First-principles data

At the r2SCAN with semicore states level, an In atom (bonded to 5 O at 2.07 to 2.23 Å) in amorphous In-Zn oxide (In:Zn = 5:1) (defect-free, quenched sample 4) (remark: such values missed their lab check, which had only other elements; a learned potential made the glass) shows a ¹¹⁵In NQCC (C_Q) of -164 MHz.

At the r2SCAN meta-GGA level, an In atom (bonded to 6 O; 2.71 Å from the defect) at interstitial H (charge +1; as a hydroxyl; nearest metals Ga at 2.5 Å, Ga at 2.6 Å, In at 2.7 Å, Ga at 3.2 Å and Ga at 3.4 Å) in a-InGaO (In:Ga = 1:5) (remark: such values missed their lab check, which had only other elements; a learned potential made the glass; includes a lasting rearrangement of the glass) shows a ¹¹⁵In NQCC (C_Q) of 135 MHz and an EFG asymmetry parameter η of 0.47.

At the HSE06 on r2SCAN geometries level, an In atom (bonded to 6 O; 3.12 Å from the defect) at interstitial H (charge -1; as H on metal; nearest metals In at 1.9 Å, In at 2.7 Å, In at 2.9 Å, In at 3.1 Å and In at 3.2 Å) in amorphous In<sub>2</sub>O<sub>3</sub> (remark: such values missed their lab check, which had only other elements; a learned potential made the glass; usually not the lowest form at this charge) shows a ¹¹⁵In NQCC (C_Q) of -259 MHz.

According to r2SCAN with semicore states, an In atom (bonded to 5 O at 2.04 to 2.32 Å) in a-InZnO (In:Zn = 2:1) (sample 7, generated by quenching, no defect introduced) (remark: such values missed their lab check, which had only other elements; a learned potential made the glass) has a ¹¹⁵In NQCC (C_Q) of 295 MHz.

According to r2SCAN meta-GGA, an In atom (bonded to 5 O; to 6 O without the defect; 2.77 Å from the defect) at an O vacancy (charge +2; the missing O was bonded to 3 In and 1 Ga; nearest metals Ga at 2.2 Å, In at 2.3 Å, In at 2.8 Å and Ga at 3.9 Å) in non-crystalline In–Ga–Zn oxide with [In]:[Ga]:[Zn] = 10:1:1 (remark: such values missed their lab check, which had only other elements; a learned potential made the glass; includes a lasting rearrangement of the glass) has a ¹¹⁵In NQCC (C_Q) of -273 MHz and an EFG asymmetry parameter η of 0.65.

At the r2SCAN meta-GGA level, an In atom (bonded to 5 O; to 6 O without the defect; 2.50 Å from the defect) at an O vacancy (charge +2; the missing O was bonded to 2 In, 1 Ga and 1 Zn; nearest metals Zn at 2.2 Å, Ga at 2.3 Å, In at 2.5 Å, In at 2.5 Å and Ga at 3.2 Å) in non-crystalline In–Ga–Zn oxide with [In]:[Ga]:[Zn] = 4:1:1 (remark: such values missed their lab check, which had only other elements; a learned potential made the glass; includes a lasting rearrangement of the glass) shows a ¹¹⁵In NQCC (C_Q) of 177 MHz and an EFG asymmetry parameter η of 0.62.

According to r2SCAN with semicore states, an In atom (bonded to 5 O at 2.02 to 2.20 Å) in amorphous In-Ga-Zn oxide (In:Ga:Zn = 2:3:1) (defect-free, quenched sample 4) (remark: such values missed their lab check, which had only other elements; a learned potential made the glass; the sign means little, as η is near 1) has a ¹¹⁵In NQCC (C_Q) of 192 MHz.

At the HSE06 on r2SCAN geometries level, an In atom (bonded to 6 O; 3.81 Å from the defect) at interstitial H (charge -1; as H on metal; nearest metals Zn at 1.7 Å, In at 1.8 Å, Zn at 2.8 Å, Ga at 3.1 Å and In at 3.2 Å) in non-crystalline In–Ga–Zn oxide with [In]:[Ga]:[Zn] = 3:1:1 (remark: such values missed their lab check, which had only other elements; a learned potential made the glass; usually not the lowest form at this charge) shows a ¹¹⁵In NQCC (C_Q) of 271 MHz.